{"formula": "C", "sg": "Fd-3m", "case": "B on C's site next to N on C's site, charge -1, spin 1/2, about Cs symmetry, nucleus: B with 1 N at 1.52 Å and 3 C at 1.57 to 1.59 Å, part of the defect, 2.73 Å from the atom with the most spin", "xc": "HSE06", "nuclear quadrupole coupling constant of ¹¹B [MHz]": 1.07, "EFG asymmetry parameter η": 0.13, "∫(ρ↑ − ρ↓) dV over the atom's Voronoi cell [electrons]": -0.001, "s-orbital spin population in the atom's PAW sphere [electrons]": -0.001, "PAW-sphere p spin population of the atom [electrons]": -0.004}
{"formula": "zinc blende boron nitride", "case": "C substituting for N next to a missing N atom, charge -1, spin 1/2, about Cs symmetry, nucleus: B with 3 N at 1.53 to 1.60 Å, with the most spin", "xc": "PBEsol on HSE06 geometries", "remark": "the sign means little, as η is near 1", "nuclear quadrupole coupling constant of ¹¹B [MHz]": 0.33}